Computed values

Within PBEsol, the band of the rock of SiH3 bonded to Si (2 modes per cell) at the reacting site after the step SiH4(g) → SiH3* + H* (at an adatom and the nearest rest atom (bare Si and bare Si)) on clean Si(111)-2×2 with adatoms (slab model with a cell area of 1.5 nm²) (remark: the product may have lower forms) is found to have an intensity-weighted centroid of the harmonic frequencies of 487 1/cm.
The C_Si defect in alpha-quartz silicon dioxide [P3_221, No. 154] (charge +1, C1 symmetry, local vibrational mode: the highest of 2) was studied in RPBE at r²SCAN's lattice (remark: its lab check passed, but had no case like this), where its harmonic wavenumber ν̃ equals 1475 1/cm.